DFT results

Calculations on the band of the bend of HfH bonded to four O (one mode per cell) at the reacting site after the step O-Hf(OMe)3* → O-HfH(OMe)2* + H2C=O (earlier: Hf(OMe)4 monomer binds at O-H and loses OMe as MeOH) on α-cristobalite SiO2(101) with 4.9 single silanols per nm² (1.6 nm² cell) with rev-vdW-DF2 (remark: such values missed their lab check in r2SCAN+rVV10; the product may have lower forms) yield a harmonic vibrational frequency of 622 cm-1.